First-principles data

| Formula | Symmetry | Case | Method | Remark | Result |
|---|---|---|---|---|---|
| ordered Ga0.875Al0.125As | F-43m | Ru_{i}, ordered compound, μi set to the pure elements | r2SCAN with HSE06 band edges | a lower state may be missing; not checked against measurements | energy of defect formation with the Fermi level at the gap centre 2.72 eV; preferred defect charge q with the electron chemical potential at mid-gap 0.00 e |
| Co35Ta65 as a non-crystalline solid | - | melt-quenched, collinear ferromagnetic initialisation | r2SCAN on PBEsol geometries | this functional tends to overestimate metals' moments; a learned potential made the glass | DOS at EF 0.85 states/(eV atom) |
| unsupported (100) nanosheet comprising 6 cationic layers of orthorhombic Pca21-HfO2 | - | c as the polar axis, adsorbate-free 1×2 supercell of area 51 Å² containing 2 In_Hf and 1 V_O, dopants in the first cation layer from the surface | PBEsol on r2SCAN+rVV10 geometries | the same calculation in r2SCAN+rVV10 missed its lab check; the doped film is only metastable; the doped film is only metastable with the dopants in the middle; includes a rearrangement of a face with the dopants in the middle | segregation energy of In from the film's middle, negative if favorable -0.695 eV per In |
| 2H-phase MoTe2 (P63/mmc) with 6.25% substitution of Se for Te (dopant density 1.6×10²¹ cm⁻³) | - | layered bulk, periodic dopants (q = 0), undoped r2SCAN+rVV10 cell, w/o SOC | r2SCAN on r2SCAN+rVV10 geometries | not checked against measurements | dopant-induced VB edge shift (host-core reference) 0.022 eV; spectral weight retained by the valence band edge 98 %; Se character of the VBM 2.4 %; conduction-band shift ΔEc relative to the undoped crystal, aligned at the host cores 0.007 eV; spectral weight PKm(k) of the conduction band edge state 84 %; atom-projected weight of Se at the conduction band edge EC 1.0 % |
| Pd_3 cluster on TiN(111) with F at 100% of the next-layer N sites | - | adsorption only, no surface reaction | RPBE | the same calculation in r2SCAN+rVV10 missed its lab check; rests on an intact structure that is metastable against reacting with the surface; an idealized termination | energy change on going from the flat-lying to the heaped or upright form 0.01 eV |
| hydroxylated monoclinic ZrO2(-111), with 4.5 bridging OH per nm² | - | band of the symmetric Hf-O stretch of O bonded to Hf and Zr (mixed with the Zr-O stretch of O bonded to Hf and Zr; antisymmetric Zr-O stretch of O bonded to Hf and three Zr; one mode per cell) at the reacting site after the step O-H* + O-HfCl3* → (O)2HfCl2* + HCl (earlier: HfCl4 binds at O-H and loses Cl as HCl), 1.3 nm² cell | rev-vdW-DF2 | the product may have lower forms | avg. bond length (stretching bonds) 1.998 Å |
| an Al vacancy near the interface of Si3N4 on the polar faces of Al0.25Ga0.75N | - | 3.2 Å into the Al0.25Ga0.75N from interface 1, the metal face, (0001), of Al0.25Ga0.75N against Si3N4, at a site bonded to 4 N | DFT-HSE06 | one site in one model; shallow levels aren't counted; a nearby site is lower; a lower state of another sort isn't counted; the defect moves or rebonds away from this site; a broken-symmetry spin state | most stable defect charge state with the Fermi energy at the valence-band maximum of Al0.25Ga0.75N 1 e; stable charge state at the CBM of Al0.25Ga0.75N -3 e |
| non-crystalline In–Ga–Zn oxide with [In]:[Ga]:[Zn] = 4:1:1 | - | O atom (bonded to 2 In, 1 Ga and 1 Zn at 2.00 to 2.24 Å), pristine, quenched model 6 | DFT-r2SCAN | such values missed their lab check; a learned potential made the glass | ¹⁷O C_Q -3.19 MHz; quadrupolar asymmetry parameter ηQ 0.57 |
| non-crystalline In–Ga–Zn oxide with [In]:[Ga]:[Zn] = 2:1:1 | - | Zn atom (bonded to 3 O and 1 H; to 3 O without the defect; 1.73 Å from the defect) at an O vacancy with one H 2.3 Å away (charge -1; as H on metal; the missing O was bonded to 1 In, 1 Ga and 1 Zn; the metals nearest to the vacant site are Ga at 1.6 Å, In at 1.8 Å, Zn at 2.6 Å, Zn at 2.9 Å and Ga at 3.4 Å) | LAK on r2SCAN geometries | such values missed their lab check; a learned potential made the glass; metals trap two of the electrons, and in HSE06 such forms are almost never as stable as charge +1 | nuclear quadrupole coupling constant C_Q of ⁶⁷Zn -21.0 MHz |
| o-HfO2 | Pca2_1 | Sc_{Hf}, charge 0, spin 1/2, about C1 symmetry, nucleus: O with 3 Hf at 2.03 to 2.21 Å, 2.59 Å from the atom with the most spin | PBEsol on HSE06 geometries | a lower, rearranged state exists; the electron may be partly the host's own | a_iso(¹⁷O) -8.61 MHz; anisotropic ¹⁷O hyperfine coupling constant b (A∥ = a + 2b) -18.2 MHz; ¹⁷O quadrupole coupling constant 1.81 MHz; ∫(ρ↑ − ρ↓) dV over the atom's Voronoi cell 0.116 electrons |
| amorphous In-Zn mixed oxide with a molar In-to-Zn ratio of 1:2 | - | Zn atom (bonded to 4 O at 1.87 to 2.23 Å), pristine, quenched model 7 | DFT-r2SCAN | such values missed their lab check; a learned potential made the glass; the sign means little, as η is near 1 | nuclear quadrupole coupling constant C_Q of ⁶⁷Zn -31.9 MHz; quadrupolar asymmetry parameter ηQ 0.91 |
| H2O adsorbed on ethylbenzene-precovered Mo(321) (1.2 PhEt/nm²) | - | 1.67 nm² cell, PhEt: ethylbenzene | rev-vdW-DF2 | - | net Bader charge of the adsorbate -0.08 e; adsorption-induced work function change 0.01 eV; highest harmonic wavenumber of the adsorbate 3477 cm⁻¹ |